{"compound": "La2FeRhTe6", "space_group": "Cmcm", "method": "r2SCAN+rVV10", "density [g cm⁻³]": 6.98, "formation energy with respect to competing phases [meV atom⁻¹]": 117, "cohesive energy of the solid [eV per atom]": 4.43, "electronic density of states at the Fermi level N(EF) [per eV per atom]": 0.29}